Simulation summary

crystal, space group, method, computed band gap [eV]
trigonal Sn6SSeTe4, "P-3m1, trigonal", r2SCAN, 0.00